Computed values

| Compound | Symmetry | System | Theory | Remark | top zone-centre optical mode [cm-1] |
|---|---|---|---|---|---|
| magnesium tin nitride | P6̄m2, hexagonal | - | PET-OMat-S (machine-learned potential) | without LO-TO splitting | 554 |
| silver aluminum ditelluride | P3̄m1, trigonal | +3% biaxial strain in (0001), no Poisson relaxation | DFT-PBE | without LO-TO splitting | 246 |